{"compound": "ScBiS3", "space_group": "R3c", "system": "-1% equibiaxial strain in (0001)", "method": "PET-OMAD-S (machine-learned potential)", "volume [Å³/atom]": 23.2}
{"compound": "NbCu7", "space_group": "Fm-3m", "system": "-0.8% equibiaxial strain in (001)", "method": "SevenNet-0 (machine-learned potential)", "volume [Å³/atom]": 13.1}
{"compound": "Y2ScAlO6", "space_group": "R-3", "system": "uniaxial strain ∥ [0001]: -1.6%", "method": "DFT (PBEsol)", "volume [Å³/atom]": 11.1}
{"compound": "Ir8Ge", "space_group": "I4/mmm", "method": "DFT (PBEsol)", "volume [Å³/atom]": 14.2}